Calculated properties

Boltzmann equation in PET-OMat, on a structure that the potential relaxed and DFT didn't gives Cs4VSe4 in P-43n (temperature: 300) (remark: without scattering by spins) an isotropic average of the lattice thermal conductivity κ_l at 300 K from MLP-based BTE calculations of 0.32 W/m-K, a lattice contribution to the thermal conductivity at 300 K, maximum over all directions (Boltzmann transport, machine-learnt potential) of 0.32 W/m-K, a lattice thermal conductivity along the least conductive direction at 300 K (BTE, machine-learned potential) of 0.32 W/m-K, an anisotropy factor κ_lat(max)/κ_lat(min) at T = 300 K from the BTE with MLIP force constants of 1.00, a direction-averaged LTC in the isotopically pure limit at 300 K (MLP-based phonon BTE) of 0.34 W/m-K and an aa component of the lattice thermal conductivity tensor at 300 K (phonon Boltzmann equation, ML interatomic potential) of 0.32 W/m-K.
r²SCAN gives ZrTc4Ge3 in Im-3m a mean atomic volume of 14.7 Å^3/atom.
HSE gives Cs2Se6O12(SeO4) in P3 a computed E_g (direct) of 5.12 eV and a computed E_g (with SOC) of 5.10 eV.
r2SCAN+U gives FeGaRh2O6 in R3 a computed Kane energy at the minimum direct band gap of 0.04 eV, a computed blueshift of the optical absorption onset from the electronic band gap of 0.04 eV, a birefringence at 589 nm of 0.325 and a n at 589 nm of 3.58.
r²SCAN gives the (11-22) facet of ScAlTeO6 in P312 a surface energy σ of 1.52 J m⁻².
GGA-PBEsol gives the (100) facet of TiMoC2 in I41/amd a work function of 4.00 eV.
r2SCAN+U predicts that K7Ba5Cu7O12 in Cm has an energy relative to competing phases of 14 meV/atom.
Boltzmann equation in r2SCAN gives AuAlO2 in R-3m (temperature: 300) a directionally averaged lattice thermal conductivity κ_L at 300 K from the r2SCAN phonon BTE of 38.75 W/m-K, a lattice thermal conductivity along the least conductive direction at 300 K (BTE, r2SCAN) of 35.19 W/m-K, a ratio of largest to smallest principal lattice thermal conductivity at 300 K from the phonon Boltzmann equation at the r²SCAN level of 1.15, an average relative linewidth ⟨Γ/ω⟩ at 300 K from the r2SCAN phonon Boltzmann equation of 0.79 % and a coherence fraction κ_C/(κ_P + κ_C) at 300 K from r2SCAN BTE calculations of 0.39 %.
r²SCAN gives BaCoN in Pnma (temperature: 300) a four-phonon (4ph) share of scattering among the phonons responsible for heat transport at 300 K from the Peierls–Boltzmann equation in r2SCAN of 4.7 % and a Λ_50 at 300 K (phonon BTE, r2SCAN) of 32.8 nm.
r2SCAN+rVV10 gives LiGa3SnP4 in P3m1 a bulk modulus B of 54 GPa.
r2SCAN+rVV10 predicts that the (001) facet of Ti(NH3)2(CH4)F4·H2O in P1 has a surface energy σ of 0.14 J m⁻².
r²SCAN predicts that Fe2Ga in I4/mmm (element: Fe) has a ⁵⁷Fe IS range over all sites of 0.00 mm/s and a ⁵⁷Fe quadrupole splitting of 0.16 mm/s.